First-principles data

1. (001)-oriented GaBiO3 surface (Pnma), 10.8 Å thin film: r2SCAN (remark: doubtful: the cells may differ in a second way, such as a distortion that only some of them made, so their differences needn't come from the stated change) conduction band minimum below the vacuum level 2.13 eV
2. (11-20)-oriented B3P2As surface (P3m1), 9.8 Å thin film: SCAN conduction band minimum below the vacuum level 4.94 eV
3. GaCd2LiSe4 (I-4), Na_Li center, 1 out of 4: HSE06 substitution energy 0.56 eV
4. K3H2F (P-3m1): SevenNet-0 (machine-learned potential) elastic stiffness constant C44 12.28 GPa, VRH Poisson's ratio 0.300, isotropic aggregate VP 4.717 km s⁻¹, aggregate shear-wave velocity VS 2.523 km s⁻¹, θD from elastic constants 300.2 K
5. NbHf4C2N3 (I4mm), V_C× center (next to 2 Hf and 4 Nb), pure-element reservoirs, 50-atom supercell: r2SCAN formation enthalpy 0.97 eV
6. Cr2Ta2O11 (R-3m), freestanding sheet, 1L: PET-OMat-S+D3(BJ) (machine-learned potential) cleavage energy 0.31 J m-2
7. Ta6Li6O17N (P1): HSE06 computed max. energy gap near EF 2.841 eV, computed occupied-unoccupied gap 2.414 eV, largest local spin magnetic moment μ_spin 0.667 μ_B
8. SnMnSe4 (C2/m), freestanding sheet, 1L: optB86b-vdW vacuum work function 5.80 eV